Crystal  Case  Functional  Remark  Result
lattice diffusion of Sn in Rh  -  RPBE  the same calculation in r2SCAN missed its lab check  Q = E_f + Em (E_f = 0 if no defect must form) 3.17 eV
O_i in the interfacial region of HfO2 on Si(001)  0.5 Å into the Si from interface 2, the lower (001) face of Si against HfO2, bonded to 2 Si at charge 0  HISS  one site in one model; shallow levels aren't counted  charge state stable for all Fermi levels in the Si band gap 0.00 e
Fe_3 cluster on 1L-MoSe2  unreacted on the surface  GGA-PBEsol  the same calculation in r2SCAN+rVV10 missed its lab check; rests on an intact structure that is metastable against reacting with the surface; the flat form isn't level  energy of the non-flat (heaped or upright) geometry referenced to the flat-lying geometry -0.06 eV
HI adsorbed on Al-terminated γ-TiAl(110) precovered with 7.3 I per nm²  1.37 nm² cell  r2SCAN+rVV10//rev-vdW-DF2  the same calculation in rev-vdW-DF2 missed its lab check on clean surfaces; the surface itself rearranges; the layer rearranges into a lower form than its reference; the layer has a lower arrangement that the search missed; the search may have missed a lower arrangement of the layer; may include a further rebuilding of the surface; the slab's lower magnetic state isn't used  adsorption energy E_ads (negative = bound) -0.32 eV; coverage-induced change in adsorption energy from the clean surface (positive if weaker) -0.04 eV